crystal & case & method & remark & result \\
\hline
ZrO2 in the tetragonal P42/nmc structure with Al replacing 12.5% of the cations, charge-balanced by vacancies on 3.12% of the O sites & on a (001) polar-phase template at -2% epitaxial strain, in its own energetically favored orientation, one Zr28Al4O62 quasirandom configuration & HSE06 on r2SCAN+rVV10 geometries & not checked against measurements; the tetragonal cell is distorted, and is tetragonal only on average & calculated energy band gap (counting any defect levels) 5.41 eV \\
R-type MoSi2N4 bilayer with AbBcBbA BcCaCcB stacking & biaxial strain of +2%, stacking sequence read from the bottom up, capital letters denote anions & r2SCAN+rVV10 & not checked against measurements & calculated energy band gap 1.29 eV \\
wurtzite AlN with hafnium substituted on 6.25% of cation sites and a compensating cation-vacancy concentration of 2.08% of cation sites & (0001) film, +3% biaxial strain, Al44Hf3N48 SQS cell, homogeneous polarization switching via the h-BN-like structure & HSE06 on r2SCAN+rVV10 geometries & - & calculated energy band gap (at the transition state) 4.05 eV \\
polar orthorhombic (Pca21) HfO2 with C on 1.56% of the anion sites and compensating vacancies on 1.56% of the O sites & Hf32CO62 supercell, zero stress & hybrid DFT (HSE06) & not checked against measurements & calculated energy band gap (counting any defect levels) 3.88 eV \\
layered hexagonal (held flat) AlN with Ca on 8.33% of the cation sites and Zr on 8.33% of the cation sites & clamped to the wurtzite phase's (0001) plane at +2% biaxial strain, one quasi-random Al40Ca4Zr4N48 cell & r2SCAN+rVV10 & the same calculation in HSE06 missed its lab check & calculated energy band gap (counting any defect levels) 1.90 eV \\
Mg-doped polar orthorhombic ZrO2 (Pca2₁) with Mg on 6.25% of cation sites and charge-compensating vacancies on 3.12% of O sites & on a (001) polar-phase template at -2% epitaxial strain, in its own energetically favored orientation, one Zr30Mg2O62 quasirandom configuration & HSE06 on r2SCAN+rVV10 geometries & not checked against measurements & calculated energy band gap (counting any defect levels) 5.22 eV \\
wurtzite AlN with 2.08% Ti on the cation sublattice and 2.08% C on the anion sublattice & zero stress, one Al47TiCN47 special quasirandom structure (SQS) & HSE06 on r2SCAN+rVV10 geometries & this method missed its lab check & calculated energy band gap (counting any defect levels) 4.99 eV \\
Si-doped antipolar orthorhombic Pbca Hf0.75Zr0.25O2 with 6.25% of the cation sites occupied by Si & zero stress, one Hf23Zr7Si2O64 special quasirandom structure (SQS) & HSE06 on r2SCAN+rVV10 geometries & not checked against measurements & calculated energy band gap (counting any defect levels) 5.37 eV \\